Within DFT-r2SCAN, Ti9Ta3Pd2Au14C8 (P-3m1, trigonal) is found to have a ΔH_f of -0.6 eV/atom.